Q: What does r2SCAN meta-GGA give for HoScS3 in Pnma?
A: The bulk modulus is 82 GPa.

Task: estimate the r2SCAN meta-GGA result for the Ti-Nb-Ga compound Ti2NbGa4 in I4/mmm.
Answer: ρλ along the worst axis 28.1 ×10⁻¹⁶ Ω m²

Task: estimate the r2SCAN meta-GGA result for Pt3Cu2In in Cmmm.
Answer: per-atom electron population of the occupied Pt(5d) states 9.1, occupied Pt 5d band centre relative to EF -3.13 eV, per-atom electron population of the occupied Cu(3d) states 9.7, occupied Cu 3d band centre relative to EF -2.39 eV, per-atom electron population of the occupied In(5s) states 1.1 and occupied In 5s band centre relative to EF -6.82 eV

Task: estimate the r2SCAN meta-GGA result for MgFeRuP2 in I-4m2.
Answer: modulus of rigidity 69.9 GPa, Young modulus 181 GPa, Poisson's ratio 0.29, calculated density 5.79 g cm⁻³, bulk modulus 144 GPa and AU 0.31

Task: estimate the r2SCAN meta-GGA result for the U-Pd-Ga compound UPdGa in P-62m.
Answer: Drude plasma energy ħΩ_p 1.43 eV, rms electron group velocity at EF 1.22 ×10⁵ m/s, figure of merit ρ0λ 34.2 ×10⁻¹⁶ Ω m², minimum plasma frequency 1.38 eV, highest plasma frequency ωp in any direction 1.46 eV and product of bulk resistivity and mean free path (ρ0λ) along the optimal axis 34.2 ×10⁻¹⁶ Ω m²

Q: What does r2SCAN meta-GGA give for Y2PoO2 in I4/mmm?
A: The ab-plane effective electron mass is 1.0 m_0 and the effective electron mass in the c direction is 26 m_0.

Q: What does r2SCAN meta-GGA give for the Hf-Sn compound HfSn2 in Fddd?
A: The reflectivity at 450 nm is 54 %, the reflectivity at 550 nm is 55 %, the reflectivity at 633 nm is 54 % and the reflectivity at 650 nm is 54 %.

Task: estimate the r2SCAN+U+rVV10 result for Rb2MnI2Cl4 in I4/mmm.
Answer: average volume per atom 30.7 Å³ per atom

Q: What does r2SCAN+rVV10 give for PuCCl in C2/m?
A: The calculated band-gap energy is 0.00 eV.

Q: What does r2SCAN+rVV10 give for the cesium rubidium indium bromide Cs3Rb2InBr6 in C2/m?
A: The per-atom electron population of the occupied In(5p) states is 0.8, the per-atom electron population of the occupied Br(4p) states is 5.7 and the VBM-referenced center of mass of the occupied Br 4p partial DOS is -1.68 eV.

Q: What does r2SCAN meta-GGA give for the Rh-Be compound Rh3Be5 in Cmmm?
A: The ε1 at 633 nm is -0.75 and the imaginary dielectric function ε2(633 nm) is 22.

Q: What does r2SCAN+rVV10 give for C9H11BrN2O3 in P-1?
A: The bulk modulus is 15 GPa.

Task: estimate the r2SCAN meta-GGA result for AgSnGeS4 in Imma.
Answer: magnitude of the Ge quadrupole coupling constant 7.90 MHz and highest ν_NQR(Ge) 1.26 MHz

Task: estimate the r2SCAN meta-GGA result for the neptunium nitride Np2N in P-3m1.
Answer: calculated Eg (with SOC) 0.00 eV

Q: What does r2SCAN+rVV10 give for C24H24MnN6O10 in P-1?
A: The average volume per atom is 9.3 Å³ per atom.

Q: What does r2SCAN meta-GGA give for the sodium copper oxide NaCuO in I4/mmm?
A: The second-order elastic constant C11 is 98.0 GPa, the second-order elastic constant C12 is 49.9 GPa, the second-order elastic constant C13 is 23.5 GPa, the second-order elastic constant C33 is 88.4 GPa, the second-order elastic constant C44 is 15.9 GPa and the second-order elastic constant C66 is 37.7 GPa.

Task: estimate the r2SCAN meta-GGA result for the silver gold germanide AgAu6Ge in P4/mmm.
Answer: N_4d(EF) of Ag in states/(eV·Ag atom) 0.041, N_5d(EF) of Au in states/(eV·Au atom) 0.099, N_4s(EF) of Ge in states/(eV·Ge atom) 0.089 and N_4p(EF) of Ge in states/(eV·Ge atom) 0.54

Q: What does r2SCAN meta-GGA give for Ca2Pt2In3Ga in Cm?
A: The reflectivity at 450 nm is 52 %, the reflectivity at 550 nm is 50 %, the reflectivity at 633 nm is 55 % and the reflectivity at 650 nm is 56 %.

Q: What does r2SCAN+rVV10 give for BaSrPdGa in R3m?
A: The lightness in the CIE L*a*b* color space is 81, the CIE 1976 a* coordinate is -5, the b* (CIELAB color) is 10 and the chroma (C*ab) is 11.

Task: estimate the r2SCAN+rVV10 result for Cs2K3AuP2 in P63/mmc.
Answer: per-atom electron population of the occupied Cs(5p) states 5.9, VBM-referenced center of mass of the occupied Cs 5p partial DOS -10.06 eV, per-atom electron population of the occupied K(3p) states 6.0, VBM-referenced center of mass of the occupied K 3p partial DOS -15.25 eV, per-atom electron population of the occupied Au(5d) states 9.7 and VBM-referenced center of mass of the occupied Au 5d partial DOS -4.21 eV

Task: estimate the r2SCAN meta-GGA result for Sr5Pb3 in I4/mcm.
Answer: lightness in the CIE L*a*b* color space 79, CIE 1976 a* coordinate -2, b* (CIELAB color) 1 and chroma (C*ab) 3

Task: estimate the r2SCAN meta-GGA result for the Mössbauer signal from 155Gd nuclei in Gd-Pt compound Gd3Pt5 in P-62m.
Answer: isomer shift δ at the Gd site referred to a source embedded in SmPd3 0.23 mm/s, e²qQ for Gd -6.43 mm/s, EFG Vzz (Gd) -14.6 ×10²¹ V/m² and asymmetry parameter η of the Gd EFG tensor 0.38

Task: estimate the r2SCAN meta-GGA result for the Ra-Au compound Ra4Au3 in C2/m.
Answer: N(EF) with SOC 0.61 per eV per atom

Q: What does r2SCAN+rVV10 give for the In-Bi compound InBi in Fm-3m?
A: The occupied Bi 6p band centre relative to EF is -2.58 eV.

Task: estimate the r2SCAN meta-GGA result for the Sr-Pd-Zn-Al compound Sr2Pd3Zn4Al in P-4m2.
Answer: lightness in the CIE L*a*b* color space 86, CIE 1976 a* coordinate -2, b* (CIELAB color) 9 and chroma (C*ab) 9

Task: estimate the r2SCAN+rVV10 result for Ca12As6N in R-3.
Answer: formation energy from the elements -1.17 eV/atom

Task: estimate the r2SCAN meta-GGA result for CaNi4In2 in I4/mcm.
Answer: C_abs/V of a small sphere in water (400–700 nm) 22 μm²/μm³ and C_abs/V of a small sphere in water (700–1350 nm) 6.1 μm²/μm³

Q: What does r2SCAN meta-GGA give for the Mg-W-Pt compound Mg3WPt12 in P4/mmm?
A: The average volume per atom is 15.2 Å³ per atom.

Q: What does r2SCAN+rVV10 give for CsBiP2S6 in P21?
A: The formation energy from the elements is -0.65 eV/atom.

Task: estimate the r2SCAN meta-GGA result for AcBeBrF4 in C2/m.
Answer: per-atom electron population of the occupied F(2p) states 5.5 and VBM-referenced center of mass of the occupied F 2p partial DOS -5.05 eV

Q: What does r2SCAN meta-GGA give for the calcium nickel platinum silicide CaNiPtSi2 in I-4m2?
A: The per-atom electron population of the occupied Ni(3d) states is 8.9, the occupied Ni 3d band centre relative to EF is -2.17 eV, the per-atom electron population of the occupied Pt(5d) states is 9.0, the occupied Pt 5d band centre relative to EF is -4.62 eV, the per-atom electron population of the occupied Si(3p) states is 3.2 and the occupied Si 3p band centre relative to EF is -3.87 eV.

Q: What does r2SCAN meta-GGA give for LaGaTeO6 in P-31c?
A: The per-atom electron population of the occupied O(2p) states is 4.9 and the VBM-referenced center of mass of the occupied O 2p partial DOS is -1.93 eV.